DFT results

- AuAgCuIn₃ in C2/m: BEEF-vdW DOS within ~0.4 eV of E_F 0.337 states/eV per atom
- Sc4IrPd3 in P4/mmm, neutral Sc vacancy (next to 8 Pd and 6 Sc), 32-atom cell: N12 DOS within ~0.4 eV of E_F 0.668 states/eV per atom
- ScNi₅ in P6/mmm: rMS-RPBEl DOS within ~0.4 eV of E_F 0.937 states/eV per atom, spin polarization P close to the Fermi level -38.09 %, highest spin magnetic moment among all atomic sites 0.453 μ_B
- TiNb₈ in I4/mmm: HSE06 DOS within ~0.4 eV of E_F 1.188 states/eV per atom